CuHgTlTe3 (No. 8) was studied in SCAN+rVV10, where its calculated Eg equals 0.0 eV.